Compound & Space group & System & Theory & Valence band maximum below the vacuum level [eV] \\
\hline
CaMnF6 & Fm-3m & (001) surface, 12.1 Å film & PBEsol+U & 8.48 \\
strontium osmium oxide SrOsO$_{3}$ & C2/m & (001) facet, 16.4 Å film & DFT (PBEsol) & 4.14 \\
hafnium tin sulfide Hf$_{3}$SnS$_{8}$ & P2/m & two-dimensional crystal, 2 layers & r2SCAN+rVV10 & 6.86 \\
sodium platinum sulfide Na$_{2}$PtS$_{2}$ & Cmc2$_{1}$ & (100) facet, 3.6 Å film & hybrid DFT (HSE06) & 4.56 \\
nickel sulfide NiS$_{2}$ & P2$_{1}$/c & two-dimensional crystal, 1 layer & optB88-vdW & 5.50 \\
BeCd2SeTe2 & I-4m2 & (100) surface, 6.4 Å film & hybrid DFT (HSE06) & 5.57 \\
barium scandium gold telluride BaScAuTe$_{3}$ & Cmcm & (110) facet, 8.3 Å film & hybrid DFT (HSE06) & 4.69 \\
ordered Mg$_{0.2}$Hg$_{0.8}$S$_{0.2}$Te$_{0.8}$ & I-4m2 & (100) facet, 6.8 Å film & hybrid DFT (HSE06) & 5.49 \\